amorphous SiO2 with a surface OH concentration of 4.1 × 10¹⁴ cm⁻², etch step (*O)3SiF + CF4(g) → (*O)2SiF2 + *OCF3 (CF4 breaking the Si-O back bond), at the Si atom initially bonded to one F (1.56 Å) and three O (1.61, 1.62, 1.63 Å), 1.63 Å bond cleaved, 1.45 nm² surface cell | rev-vdW-DF2//r2SCAN+rVV10 (remark: r2SCAN+rVV10 missed its lab check on barriers; one patch of a glass that a learned potential made; one site of one small amorphous model; the surface is metastable, as it has a lower form) | activation barrier (from the adsorbed state) 2.88 eV | transition-state energy (relative to the separated reactants) 2.36 eV | reverse barrier 4.00 eV | overall barrier (largest rise from any state to a later one) 2.88 eV
Si0.5Ge0.5(100)-(2×1), with one H on each dimer atom, etch step (*Ge)SiH3 → *GeH + SiH2(g) (SiH2 leaving; once the site has reacted with 2 H2), at the Si that starts bonded to H at 1.48, H at 1.48, H at 1.49 and Ge at 2.39 Å, whose 1.48 Å bond breaks, whose 2.39 Å bond breaks, 1.22 nm² cell | rev-vdW-DF2//r2SCAN+rVV10 (remark: r2SCAN+rVV10 missed its lab check on barriers; a lower path may exist; may include the relief of strain in an etched pit; no saddle was found; one random arrangement of the alloy) | activation barrier 2.77 eV
(111)-oriented germanium in which every top surface atom carries one H atom, etch step (*Ge)3GeH + H2O(g) + H2O(g) → (*Ge)2GeH(OH) + *GeH + H2O(g) (H2O breaking the Ge-Ge back bond, with a second H2O as the proton's relay), A_cell = 1.25 nm² | r2SCAN+rVV10 (remark: this method missed its lab check on barriers) | activation barrier (from the adsorbed state) 2.55 eV | transition-state energy (relative to the separated reactants) 2.01 eV | reverse barrier (from the adsorbed products) 1.39 eV | overall barrier (largest rise from any state to a later one, desorption included) 2.55 eV
Si(100)-(2×1), with one NH2 and one H on each dimer, and every NH2 on the same side of the row, reaction NH2* + aniline → NHPh* + NH3, 1.18 nm² cell | r2SCAN+rVV10 (remark: this method missed its lab check on barriers) | activation barrier (from the adsorbed state) 1.46 eV | transition-state energy (relative to the separated reactants) 0.81 eV
β-Si3N4(0001) with a mixed termination of 6.0 NH and 6.0 Cl per nm², etch step (*N)2(*NH)SiCl + HF(g) + HF(g) → (*N)2(*NH)SiF + HCl(g) + HF(g) (HF replacing Cl, with a second HF as the proton's relay), A_cell = 1.50 nm² | r2SCAN+rVV10 (remark: this method missed its lab check on barriers) | activation barrier (from the adsorbed state) 1.56 eV | transition-state energy (relative to the separated reactants) 0.95 eV | reverse barrier (from the adsorbed products) 2.08 eV